At the DFT (PBEsol) level, Mg3Nb6O11 [P-3m1, trigonal] (under biaxial strain of -2.25% in the (0001) plane) shows an E(ε) − E(0) of 14.46 meV/atom and an average of the two in-plane principal stresses (tension taken as positive) of -8.618 GPa.
According to DFT (PBEsol), CaCo2Sn7 [I4/mmm, tetragonal] has a calculated bandgap of 0.00 eV.
At the r2SCAN meta-GGA level, K4Cu2AsSb [Amm2, orthorhombic] shows an average volume per atom of 30.2 Å^3/atom.
According to HSE06 hybrid DFT, WAl8 [I4/mmm] (+1% biaxial strain in the (001) plane) has a density of states N(E) averaged over approximately EF ± 0.2 eV of 0.417 states/eV per atom, an E(ε) − E(0) of 1.637 meV/atom and an average of the two in-plane principal stresses (tension taken as positive) of 1.685 GPa.